Calculated properties

compound, space group, method, result, lab value
ferroelectric LiNbO3, R3c, PBE, GH 55.19 GPa; Young's modulus (Voigt–Reuss–Hill average) 140.5 GPa; c11 182.7 GPa; c12 57.78 GPa; c13 58.72 GPa; c33 213.9 GPa, "shear modulus 68 GPa, Young's modulus 170 GPa, C11 203 GPa (trigonal, 298 K), C12 55 GPa (single crystal, 298 K), C13 75 GPa (single crystal, constant field), C33 240.1 GPa (single crystal, constant electric field, Brillouin scattering)"
MgPbSSe, R3m, PBEsol, GH 32.61 GPa; Young's modulus (Voigt–Reuss–Hill average) 83.46 GPa; c11 99.71 GPa; c12 39.81 GPa, -
ordered Na2Si0.5Ge0.5S3, Cm, SevenNet-l3i5 (machine-learned potential), GH 9.90 GPa; Young's modulus (Voigt–Reuss–Hill average) 26.30 GPa; highest Γ-point phonon frequency of the simulation cell 531.6 cm⁻¹; Poisson's ratio (Voigt–Reuss–Hill average) 0.328; isotropic aggregate VP 4.274 km/s; transverse acoustic velocity vT in polycrystalline form 2.164 km/s, -
InGaAlAs3, P3m1, MACE-MPA-0+D3(BJ) (machine-learned potential), GH 27.45 GPa; Young's modulus (Voigt–Reuss–Hill average) 72.52 GPa; c11 114.9 GPa; c12 49.15 GPa; c13 38.46 GPa; c33 125.8 GPa, -
ordered Al0.5In0.5GaO3, R3, r²SCAN, GH 96.58 GPa; Young's modulus (Voigt–Reuss–Hill average) 252.4 GPa; highest Γ-point phonon frequency of the simulation cell 689.7 cm⁻¹; mixing enthalpy with respect to R3c InGaO3 and R3c AlGaO3 22.42 meV/atom; Poisson's ratio (Voigt–Reuss–Hill average) 0.307; isotropic aggregate VP 7.465 km/s, -
tetragonal NaTaO3, -, PBE, GH 110.8 GPa; Young's modulus (Voigt–Reuss–Hill average) 262.1 GPa; c11 227.2 GPa; c12 70.17 GPa; c13 59.17 GPa; c33 457.6 GPa, -
TiCo5In2N2, I4/mmm, SevenNet-l3i5 (machine-learned potential), GH 54.87 GPa; Young's modulus (Voigt–Reuss–Hill average) 151.8 GPa; highest Γ-point phonon frequency of the simulation cell 642.4 cm⁻¹; mixing enthalpy with respect to Pm-3m Ti3InN and Pm-3m Co3InN 7.215 meV/atom; Poisson's ratio (Voigt–Reuss–Hill average) 0.384; isotropic aggregate VP 5.896 km/s, -
ZrTiGe2Si2, C2, PET-MAD-S 1.6 (machine-learned potential), GH 76.60 GPa; Young's modulus (Voigt–Reuss–Hill average) 186.4 GPa; Poisson's ratio (Voigt–Reuss–Hill average) 0.216; isotropic aggregate VP 6.043 km/s; transverse acoustic velocity vT in polycrystalline form 3.635 km/s; Debye temperature ΘD from the average sound velocity 472.5 K, -
ordered Zn0.5Cd0.5S0.25Se0.25Te0.5, Pmm2, Stillinger-Weber (force field), GH 27.50 GPa; Young's modulus (Voigt–Reuss–Hill average) 71.65 GPa; highest Γ-point phonon frequency of the simulation cell 412.0 cm⁻¹; mixing enthalpy with respect to Pmm2 Cd4SSeTe2 and Pmm2 Zn4SSeTe2 11.39 meV/atom; Poisson's ratio (Voigt–Reuss–Hill average) 0.303; isotropic aggregate VP 4.200 km/s, -
TcNi3, Pm-3m, MACE-MPA-0 (machine-learned potential), GH 70.32 GPa; Young's modulus (Voigt–Reuss–Hill average) 188.6 GPa; highest Γ-point phonon frequency of the simulation cell 188.3 cm⁻¹; mixing energy relative to Tc and Ni in the Fm-3m structure 138.3 meV/atom; Poisson's ratio (Voigt–Reuss–Hill average) 0.341; isotropic aggregate VP 5.532 km/s, -
SnGe3Si4C8, R3m, PET-MAD-S 1.6 (machine-learned potential), GH 155.6 GPa; Young's modulus (Voigt–Reuss–Hill average) 366.8 GPa; c11 428.8 GPa; c12 91.75 GPa; c13 52.49 GPa; c33 461.7 GPa, -
ordered CsPbI1.5Cl0.5Br, Fmmm, SevenNet-0 (machine-learned potential), GH 6.02 GPa; Young's modulus (Voigt–Reuss–Hill average) 16.33 GPa; highest Γ-point phonon frequency of the simulation cell 169.5 cm⁻¹, -
InScGa2O6, R3, MACE-MPA-0 (machine-learned potential), GH 72.64 GPa; Young's modulus (Voigt–Reuss–Hill average) 191.6 GPa; c11 295.3 GPa; c12 144.6 GPa; c13 109.4 GPa; c33 273.1 GPa, -
ordered Al0.5Ga0.5Sb, Pmn2_1, MACE-MPA-0 (machine-learned potential), GH 25.63 GPa; Young's modulus (Voigt–Reuss–Hill average) 65.95 GPa; highest Γ-point phonon frequency of the simulation cell 286.8 cm⁻¹; Poisson's ratio (Voigt–Reuss–Hill average) 0.286; Vickers hardness (empirical model) 3.870 GPa; isotropic aggregate VP 4.254 km/s, "Al0.5Ga0.5Sb (alloy, F-43m): Knoop hardness 335 kgf/mm², or 3.29 GPa (polycrystal)"
B1 ScN, -, LAK, GH 170.0 GPa; Young's modulus (Voigt–Reuss–Hill average) 404.8 GPa; c11 420.6 GPa; c12 116.6 GPa; c44 183.2 GPa; Poisson's ratio (Voigt–Reuss–Hill average) 0.191, -
Na3Li3Cl4Br2, C2/m, PET-MAD-S 1.6 (machine-learned potential), GH 15.89 GPa; Young's modulus (Voigt–Reuss–Hill average) 40.02 GPa; highest Γ-point phonon frequency of the simulation cell 340.0 cm⁻¹; Poisson's ratio (Voigt–Reuss–Hill average) 0.259; isotropic aggregate VP 4.334 km/s; transverse acoustic velocity vT in polycrystalline form 2.472 km/s, -